With DFT-HSE06, we obtain for a neutral Ti_Ta center in NbTa₂TiC₄ (P4/mmm) (32-site supercell, all Δμ = 0 relative to the elemental phases) (remark: doubtful: it includes the strain energy of another functional's geometry) a formation energy of -0.6 eV.

With BEEF-vdW, we obtain for a neutral V_Ga center (next to 4 Ga, 2 Hf and 6 Ti) in Ga₆Ti₅Hf (Immm) (36-site supercell, all Δμ = 0 relative to the elemental phases) (remark: doubtful: it includes the strain energy of another functional's geometry) a formation energy of 2.2 eV.

With WC, we obtain for a neutral V_Hf center in MoZr₃Hf₂N₆ (P31m) (36-site supercell, all Δμ = 0 relative to the elemental phases) (remark: doubtful: it includes the strain energy of another functional's geometry) a formation energy of 5.1 eV.

With PET-OMat-S (machine-learned potential), we obtain for a neutral V_H center (site 1 of 4) in Cs₂NH₅ (Cm) (32-site supercell, all Δμ = 0 relative to the elemental phases) a formation energy of 0.2 eV.

Calculations on a neutral V_Te center (next to 2 Mg, 3 Pb and 1 Sn) in Sn₂Pb₃MgTe₆ (P-1) (36-site supercell, all Δμ = 0 relative to the elemental phases) with DFT-HSE06 (remark: doubtful: it includes the strain energy of another functional's geometry) yield a formation energy of 2.2 eV.

With OFR2, we obtain for a neutral Pt interstitial in BaIrPtO6 (P312) (27-atom cell, from the pure elements) (remark: doubtful: it includes the strain energy of another functional's geometry) a formation energy of -0.1 eV.

Calculations on a neutral O interstitial in SnSi7Ge8 (P3m1) (32-atom cell, from the pure elements) with SCAN (remark: doubtful: it includes the strain energy of another functional's geometry) yield a formation energy of -2.3 eV.

With DFT-HSE06, we obtain for a neutral V_Na center (site 1 of 3) in HgNa₃F₆ (R3) (30-site supercell, all Δμ = 0 relative to the elemental phases) (remark: doubtful: it includes the strain energy of another functional's geometry) a formation energy of 6.4 eV.

Calculations on a neutral V_Ge center in Nb₂BGe (P6₃/mmc) (32-site supercell, all Δμ = 0 relative to the elemental phases) with DFT-PBEsol (remark: doubtful) yield a formation energy of 2.8 eV.

Calculations on a neutral Y-on-Sb antisite in YPd4Sb2 (P42/mnm) (28-atom cell, from the pure elements) with PET-OMAD-S (machine-learned potential) yield a formation energy of 0.5 eV.

Calculations on a neutral V_O center (4-fold site) in HgPbBaO₂Br₂ (Cm) (28-site supercell, all Δμ = 0 relative to the elemental phases) with DFT-HSE06 yield a formation energy of 2.5 eV.

With MS1, we obtain for a neutral V_Al center in Al₃Ti₄ (Cmmm) (supercell of 28 atoms, under aluminum-rich conditions) (remark: doubtful: it includes the strain energy of another functional's geometry) a formation energy of 2.5 eV.

With SevenNet-l3i5 (machine-learned potential), we obtain for a neutral V_Pt center (next to 5 Se and 1 Te) in a sheet of ordered PtSe₁.₅Te₀.₅ (24-site supercell, all Δμ = 0 relative to the elemental phases) (remark: doubtful: it includes the strain energy of another functional's geometry) a formation energy of 2.2 eV.

With DFT-HSE06, we obtain for a neutral V_Te center (next to 2 Ga and 1 In) in GaInTe₃ (P1) (30-site supercell, all Δμ = 0 relative to the elemental phases) (remark: doubtful: it includes the strain energy of another functional's geometry) a formation energy of 2.5 eV.

With DFT-PBEsol, we obtain for a neutral V_Ti center (site 2 of 2) in GaTi₆Si (P-6m2) (24-site supercell, all Δμ = 0 relative to the elemental phases) a formation energy of 1.8 eV.

Calculations on a neutral Zr vacancy (7-fold site) in Zr5AlSn3 (P63/mcm) (36-atom cell, from the pure elements) with PET-OMAD-S (machine-learned potential) yield a formation energy of 2.3 eV.

Calculations on a neutral Ca_Pd center in GaCuPdCa (R3m) (32-site supercell, all Δμ = 0 relative to the elemental phases) with DFT-HSE06 (remark: doubtful: it includes the strain energy of another functional's geometry) yield a formation energy of 2.1 eV.

With DFT-PBEsol, we obtain for a neutral Np interstitial in NpAs2 (P4/nmm) (24-atom cell, Np-rich) a formation energy of 2.4 eV.

Calculations on a neutral V_Se center (site 5 of 6) in ordered GaTe₀.₁₂₅Se₀.₇₅S₀.₁₂₅ (P3m1) (48-site supercell, all Δμ = 0 relative to the elemental phases) with rVV10 yield a formation energy of 2.6 eV.

With DFT-r2SCAN, we obtain for a neutral Rh_Au center in Cu₂AuRh (P4/mmm) (32-site supercell, all Δμ = 0 relative to the elemental phases) a formation energy of 0.6 eV.

With DFT-PBEsol, we obtain for a neutral Al_Y center in Al₂Cu₃Y (Cmcm) (24-site supercell, all Δμ = 0 relative to the elemental phases) a formation energy of 1.6 eV.

Calculations on a neutral V_S center (next to 2 In, 1 Mg and 1 Sn) in In₄SnMgS₈ (R3m) (28-site supercell, all Δμ = 0 relative to the elemental phases) with PET-OMat-S (machine-learned potential) yield a formation energy of 1.5 eV.

With SevenNet-0 (machine-learned potential), we obtain for a neutral H vacancy in CsHSe (R3m) (36-atom cell, from the pure elements) a formation energy of 1.2 eV.

Calculations on a neutral S-on-Te antisite in Pt2S2SeTe (P2/m) (24-atom cell, from the pure elements) with mBEEF (remark: doubtful: it includes the strain energy of another functional's geometry) yield a formation energy of -0.1 eV.